Formula & Space group & System & Theory & Remark & Result \\
\hline
hexagonal Al6Ge2Rh & #189 & - & MS-B86bl & - & near-Fermi-level density of states (DOS, window half-width ≈ 0.2 eV) 0.210 states/eV per atom \\
tetragonal AgY4 & #139 & - & DFT-r2SCAN & - & near-Fermi-level density of states (DOS, window half-width ≈ 0.2 eV) 1.426 states/eV per atom \\
rhombohedral AgAu2RhSc4 & #166 & (11-20) surface plane, thickness t = 7.1 Å & DFT-PBEsol & - & near-Fermi-level density of states (DOS, window half-width ≈ 0.2 eV) 0.743 states/eV per atom \\
P4V & - & thin (001)-oriented layer, roughly 8 angstroms thick & DFT-PBEsol & - & near-Fermi-level density of states (DOS, window half-width ≈ 0.2 eV) 0.587 states/eV per atom \\
BaRuZnP & P4/nmm & - & DFT-PBEsol & - & near-Fermi-level density of states (DOS, window half-width ≈ 0.2 eV) 0.475 states/eV per atom; elastic stiffness c11 113.5 GPa; elastic stiffness c12 48.64 GPa; elastic stiffness c13 29.63 GPa; elastic stiffness c33 61.05 GPa; elastic stiffness c44 -4.01 GPa \\
cubic HfIr2Zn & #225 & (110) surface plane, thickness t = 4.4 Å & vdW-DF3-opt2 & doubtful & near-Fermi-level density of states (DOS, window half-width ≈ 0.2 eV) 0.546 states/eV per atom \\
tetragonal ordered SnAs0.8P0.2 & #139 & (100) surface plane, thickness t = 8.0 Å & r2SCAN+SOC & doubtful & near-Fermi-level density of states (DOS, window half-width ≈ 0.2 eV) 0.401 states/eV per atom \\
tetragonal Au4Ti & #87 & (101) surface plane, thickness t = 13.5 Å & DFT-HSE06 & - & near-Fermi-level density of states (DOS, window half-width ≈ 0.2 eV) 0.356 states/eV per atom \\